DFT results

When a pair made of a substitutional germanium impurity at the yttrium site and a substitutional nitrogen impurity at the oxygen site in bixbyite yttria (charge +1, C1 symmetry, local vibrational mode: the 3rd highest of 4) is calculated with r2SCAN (remark: its lab check passed, but had no case like this; may lie within the host's longitudinal optical band), the harmonic vibrational wavenumber is 637 cm^-1 and the harmonic frequency ω with nitrogen-15 substituted for the defect's nitrogen-14 atom is 633 cm^-1.

When a pair made of a substitutional niobium impurity at the hafnium site and a substitutional scandium impurity at the hafnium site in baddeleyite-type hafnia (charge 0, atom: Sc with 7 O at 2.06 to 2.27 Å, part of the defect) is calculated with r2SCAN, the net Bader charge on Sc in the ground state is 2.12 e.

We ran harmonic transition-state theory on optB88-vdW//rev-vdW-DF2 on the elementary step AlClI2* → AlI2* + Cl* on the Al/Cu-terminated η2-CuAl(001) surface, with cell axes ordered b < c < a (remark: the same calculation in rev-vdW-DF2 missed its lab check on barriers) and found that its decadic logarithm of the forward rate coefficient in s⁻¹ at 200 °C is 9.8, its decadic logarithm of the forward rate coefficient in s⁻¹ at 300 °C is 10.3, its decadic logarithm of the forward rate coefficient in s⁻¹ at 400 °C is 10.7, its log10 of the reverse reaction rate per site in s⁻¹ at unit coverages and 300 °C is 10.6 and its common logarithm of the reaction probability per molecule striking the surface from the gas at 300 °C is 0.0.

When the reaction Si-H* + AlH3(NMe3) → Si-AlH2(NMe3)* + H2 (ligand exchange on a hydrogen-ended surface) on Si(100)-2×1 fully terminated by H–Si–Si–H dimers (A_cell = 1.18 nm²) is calculated with rev-vdW-DF2//r2SCAN+rVV10 (remark: not checked against measurements), the reactant Ead (negative for exothermic adsorption) is -0.45 eV, the ΔE_rxn (separated reactants → separated products) is -0.65 eV and the reaction energy from isolated reactants to adsorbed products (before desorption) is -0.55 eV.

When calcium and silicon co-doped zinc blende Al0.67Sc0.33N, 2.08 at.% Ca and 2.08 at.% Si on the cation sublattice (zero external stress, random alloy modelled by one Al30Sc16SiCaN48 SQS) is calculated with PBEsol (remark: not checked against measurements), the lattice parameter a is 4.545 Å.

When the reaction O-H* + Si2Cl6 → O-Si(SiCl3)Cl2* + HCl (first ligand exchange; SiCl3 = trichlorosilyl) on hydroxylated anatase TiO2(001) surface with a terminal OH density of 4.7 nm⁻² (in-plane supercell area 1.28 nm²) is calculated with r2SCAN+rVV10 (remark: this method missed its lab check on barriers; other bonds change too; the saddle may be that of another motion), the activation energy from an intermediate is 0.53 eV, the ETS − E(separated reactants) is -0.14 eV and the ΔE‡_rev (referenced to an intermediate) is 0.56 eV.

When an O atom (bonded to 2 In and 1 Ga; 3.37 Å from the defect) at an O vacancy with one H 2.0 Å away (charge -1; as H on metal; the missing O was bonded to 3 In and 1 Ga; the metals nearest to the vacant site are Ga at 1.8 Å, In at 1.8 Å, In at 2.2 Å, In at 2.4 Å and Ga at 3.8 Å) in amorphous In-Ga-Zn oxide (In:Ga:Zn = 3:2:1) is calculated with LAK on r2SCAN geometries (remark: such values missed their lab check; a learned potential made the glass; it may ionize in a larger cell; metals trap two of the electrons, and in HSE06 such forms are almost never as stable as charge +1), the ¹⁷O C_Q is 5.55 MHz.

We ran ωB97M-V/C-PCM//B3LYP-D4 on the aqueous cleavage of the Ge-O bond of Ge(GeH3)(OH)2-OGeH3 (a cluster model of germanium's native oxide) by HF with H3O⁺ (microsolvated by 3 additional H2O, c(preassociated etchant) = 1 mol/L, competing associative path, not the lowest path found) (remark: this method missed its lab check) and found that its ΔG‡ at 25 °C (maximum rise in G from the reactants or any prior minimum) is 27.5 kJ mol⁻¹.